Calculated properties

At the r²SCAN+U level, HgFeMoO4 in I-4m2 shows a site magnetic moment (max.) of 3.34 Bohr magnetons, a saturation magnetisation μ_0M_s of 0.00 T and a magnetic energy difference ΔE = E_other − EFM (lowest-energy other order) of -6 meV per magnetic atom.

At the r²SCAN+rVV10 level, WNiCu2S6 in #194 (remark: the magnetic order is undecided) shows a site magnetic moment (max.) of 1.08 Bohr magnetons, a saturation magnetisation μ_0M_s of 0.00 T and a magnitude of the spin polarisation P at the Fermi energy of 0.00 %.

At the r²SCAN+rVV10 level, VSbF8 in #44 (remark: the magnetic order is undecided) shows a site magnetic moment (max.) of 1.54 Bohr magnetons, a saturation magnetisation μ_0M_s of 0.21 T and a magnetic energy difference ΔE = E_other − EFM (lowest-energy other order) of 0.0 meV per magnetic atom.

At the r2SCAN level, Co4Si3 in P21 (remark: the magnetic order is undecided) shows a site magnetic moment (max.) of 1.86 Bohr magnetons, a saturation magnetisation μ_0M_s of 0.37 T, a magnitude of the spin polarisation P at the Fermi energy of 32 % and a magnetic energy difference ΔE = E_other − EFM (lowest-energy other order) of 0.0 meV per magnetic atom.

According to r²SCAN+U+rVV10, TiNi2BiO6 in #60 has a site magnetic moment (max.) of 1.64 Bohr magnetons, a saturation magnetisation μ_0M_s of 0.00 T and a magnetic energy difference ΔE = E_other − EFM (lowest-energy other order) of -27 meV per magnetic atom.

At the r²SCAN+U level, Cu2RhO2F in P-1 (remark: the magnetic order is undecided) shows a site magnetic moment (max.) of 0.72 Bohr magnetons, a saturation magnetisation μ_0M_s of 0.04 T, a magnitude of the spin polarisation P at the Fermi energy of 69 % and a magnetic energy difference ΔE = E_other − EFM (lowest-energy other order) of -1 meV per magnetic atom.

At the r2SCAN level, MnW2 in #129 shows a site magnetic moment (max.) of 3.06 Bohr magnetons, a saturation magnetisation μ_0M_s of 0.00 T, a magnitude of the spin polarisation P at the Fermi energy of 0.00 % and a magnetic energy difference ΔE = E_other − EFM (lowest-energy other order) of -34 meV per magnetic atom.

At the r2SCAN level, IrRuO3 in #2 shows a site magnetic moment (max.) of 0.72 Bohr magnetons, a saturation magnetisation μ_0M_s of 0.00 T, a magnitude of the spin polarisation P at the Fermi energy of 0.00 % and a magnetic energy difference ΔE = E_other − EFM (lowest-energy other order) of -27 meV per magnetic atom.

In the lab, SnNbCo2 (phase not stated) shows a saturation moment per atom of 0.13 μB (at 4.2 or 5 K). At the PBEsol level, SnNbCo2 in #139 (remark: the magnetic order is undecided) shows a site magnetic moment (max.) of 0.74 Bohr magnetons, a saturation magnetisation μ_0M_s of 0.00 T, a magnitude of the spin polarisation P at the Fermi energy of 0.00 % and a magnetic energy difference ΔE = E_other − EFM (lowest-energy other order) of -3 meV per magnetic atom.

In experiments on Fe2O3 (α, R-3c), the ordered moment is 4.9 μB (for Fe). In experiments on Fe2O3 (γ, spinel, Fd-3m), the saturation magnetisation is 0.52 T (293 K). At the r²SCAN+U+rVV10 level, Fe2O3 in C2/m shows a site magnetic moment (max.) of 3.90 Bohr magnetons, a saturation magnetisation μ_0M_s of 0.00 T and a magnetic energy difference ΔE = E_other − EFM (lowest-energy other order) of -261 meV per magnetic atom.

According to r2SCAN, IrGdO3 in #14 (remark: the magnetic order is undecided) has a site magnetic moment (max.) of 6.86 Bohr magnetons, a saturation magnetisation μ_0M_s of 0.00 T, a magnitude of the spin polarisation P at the Fermi energy of 0.00 % and a magnetic energy difference ΔE = E_other − EFM (lowest-energy other order) of -24 meV per magnetic atom.

According to r²SCAN+U, VCu4O4 in #15 has a site magnetic moment (max.) of 0.91 Bohr magnetons and a saturation magnetisation μ_0M_s of 0.00 T.

According to r2SCAN, SnGa2Fe in #129 has a site magnetic moment (max.) of 2.70 Bohr magnetons, a saturation magnetisation μ_0M_s of 0.42 T, a magnitude of the spin polarisation P at the Fermi energy of 10 % and a magnetic energy difference ΔE = E_other − EFM (lowest-energy other order) of 8 meV per magnetic atom.

At the r²SCAN+U+rVV10 level, CoSbO3 in #147 shows a site magnetic moment (max.) of 2.59 Bohr magnetons, a saturation magnetisation μ_0M_s of 0.00 T and a magnetic energy difference ΔE = E_other − EFM (lowest-energy other order) of -13 meV per magnetic atom.

At the HSE06 level, IrRuBa3LiO9 in #186 shows a site magnetic moment (max.) of 1.41 Bohr magnetons, a saturation magnetisation μ_0M_s of 0.00 T and a magnetic energy difference ΔE = E_other − EFM (lowest-energy other order) of -63 meV per magnetic atom.

At the r²SCANh level, Ca4VO5 in R-3m shows a site magnetic moment (max.) of 2.24 Bohr magnetons, a saturation magnetisation μ_0M_s of 0.00 T and a magnetic energy difference ΔE = E_other − EFM (lowest-energy other order) of -89 meV per magnetic atom.

At the r²SCAN+U level, NbCr2O6 in #193 shows a site magnetic moment (max.) of 1.97 Bohr magnetons, a saturation magnetisation μ_0M_s of 0.00 T and a magnetic energy difference ΔE = E_other − EFM (lowest-energy other order) of -130 meV per magnetic atom.

At the r2SCAN level, BaLaO2 in Pm (remark: the magnetic order is undecided) shows a site magnetic moment (max.) of 0.10 Bohr magnetons, a saturation magnetisation μ_0M_s of 0.01 T and a magnitude of the spin polarisation P at the Fermi energy of 19 %.

According to r2SCAN, Fe3PdSb4 in P63/mmc has a site magnetic moment (max.) of 2.56 Bohr magnetons, a saturation magnetisation μ_0M_s of 0.00 T, a magnitude of the spin polarisation P at the Fermi energy of 0.00 % and a magnetic energy difference ΔE = E_other − EFM (lowest-energy other order) of -16 meV per magnetic atom.

At the r2SCAN level, Co3Te4 in #227 shows a site magnetic moment (max.) of 1.83 Bohr magnetons, a saturation magnetisation μ_0M_s of 0.00 T, a magnitude of the spin polarisation P at the Fermi energy of 0.00 % and a magnetic energy difference ΔE = E_other − EFM (lowest-energy other order) of -14 meV per magnetic atom.

At the r²SCAN+rVV10 level, CrZn2S4 in #160 shows a site magnetic moment (max.) of 2.63 Bohr magnetons, a saturation magnetisation μ_0M_s of 0.18 T, a magnitude of the spin polarisation P at the Fermi energy of 76 % and a magnetic energy difference ΔE = E_other − EFM (lowest-energy other order) of 9 meV per magnetic atom.

At the r²SCAN+rVV10 level, Zn2Ni2CoP2S2 in #38 (remark: the magnetic order is undecided) shows a site magnetic moment (max.) of 1.63 Bohr magnetons, a saturation magnetisation μ_0M_s of 0.00 T, a magnitude of the spin polarisation P at the Fermi energy of 0.00 % and a magnetic energy difference ΔE = E_other − EFM (lowest-energy other order) of -4 meV per magnetic atom.

According to r²SCAN+rVV10, InNbFe2 in #156 (remark: the magnetic order is undecided) has a site magnetic moment (max.) of 2.90 Bohr magnetons, a saturation magnetisation μ_0M_s of 0.37 T, a magnitude of the spin polarisation P at the Fermi energy of 7 % and a magnetic energy difference ΔE = E_other − EFM (lowest-energy other order) of -8.5 meV per magnetic atom.

Experiment gives LaTiO3 (orthorhombic, Pnma) an ordered moment of 0.46 μB (for Ti). Experiment gives LaTiO3 (phase not stated) a saturation moment per atom of 0.0014 μB (polycrystal, 4.2 K, weak ferromagnet, approximate value). According to r²SCAN+U, LaTiO3 in R-3c has a site magnetic moment (max.) of 0.63 Bohr magnetons, a saturation magnetisation μ_0M_s of 0.00 T and a magnetic energy difference ΔE = E_other − EFM (lowest-energy other order) of -10.8 meV per magnetic atom.

According to r²SCAN+rVV10, Ag3Co3Sb4 in #220 has a site magnetic moment (max.) of 0.90 Bohr magnetons, a saturation magnetisation μ_0M_s of 0.17 T, a magnitude of the spin polarisation P at the Fermi energy of 24 % and a magnetic energy difference ΔE = E_other − EFM (lowest-energy other order) of 9 meV per magnetic atom.

At the r²SCAN+U level, In2CuO4 in #74 shows a site magnetic moment (max.) of 0.72 Bohr magnetons, a saturation magnetisation μ_0M_s of 0.00 T and a magnetic energy difference ΔE = E_other − EFM (lowest-energy other order) of -7 meV per magnetic atom.

At the r2SCAN level, Pd5Tc in #12 shows a site magnetic moment (max.) of 1.94 Bohr magnetons, a saturation magnetisation μ_0M_s of 0.00 T, a magnitude of the spin polarisation P at the Fermi energy of 0.00 % and a magnetic energy difference ΔE = E_other − EFM (lowest-energy other order) of -97 meV per magnetic atom.

When Fe2NiO4 (inverse spinel, Fd-3m) is measured, the ordered moment is 4.73 μB (for Fe, octahedral B site, neutron diffraction). When Fe2NiO4 (spinel, Fd-3m) is measured, the saturation magnetisation is 0.34 T (298 K). At the r²SCAN+U level, Fe2NiO4 in #51 shows a site magnetic moment (max.) of 3.87 Bohr magnetons, a saturation magnetisation μ_0M_s of 0.00 T and a magnetic energy difference ΔE = E_other − EFM (lowest-energy other order) of -200 meV per magnetic atom.

According to r2SCAN, Cr2Ge in #59 has a site magnetic moment (max.) of 3.12 Bohr magnetons, a saturation magnetisation μ_0M_s of 0.00 T, a magnitude of the spin polarisation P at the Fermi energy of 0.00 % and a magnetic energy difference ΔE = E_other − EFM (lowest-energy other order) of -326.8 meV per magnetic atom.

At the r2SCAN level, W4MnSi2 in Immm shows a site magnetic moment (max.) of 2.83 Bohr magnetons, a saturation magnetisation μ_0M_s of 0.00 T and a magnitude of the spin polarisation P at the Fermi energy of 0.00 %.

At the r2SCAN level, La3Si3Sb in C2/m (remark: the magnetic order is undecided) shows a site magnetic moment (max.) of 0.15 Bohr magnetons, a saturation magnetisation μ_0M_s of 0.02 T, a magnitude of the spin polarisation P at the Fermi energy of 10 % and a magnetic energy difference ΔE = E_other − EFM (lowest-energy other order) of 0.0 meV per magnetic atom.

At the r2SCAN level, Hf2CoLaN4 in #12 (remark: the magnetic order is undecided) shows a site magnetic moment (max.) of 1.75 Bohr magnetons, a saturation magnetisation μ_0M_s of 0.00 T, a magnitude of the spin polarisation P at the Fermi energy of 0.00 % and a magnetic energy difference ΔE = E_other − EFM (lowest-energy other order) of -1 meV per magnetic atom.